## bare Rh(111), surface Rh atom (bonded to 9 Rh, and to Cl and Ti of the adsorbate; 0.1 Å above the adsorbate-free surface's top heavy atom; one of 2 alike) beside the adsorbed product of the step TiCl4 → TiCl3* + Cl*, coverage 1.01 per nm²
r2SCAN ΔSCF on r2SCAN+rVV10 geometries results
remark: its lab check passed, but had no case like this; the product may have lower forms
E$_{B}$(Rh 3d5/2) (E$_{F}$ = 0, calibrated to one experimental line): 306.99 eV
ΔE$_{B}$(Rh 3d5/2) relative to the substrate line: -0.23 eV
initial-state contribution to the Rh 3d5/2 core-level shift relative to the substrate peak: -0.32 eV
screening component of the substrate-referenced rhodium 3d5/2 binding-energy shift: 0.09 eV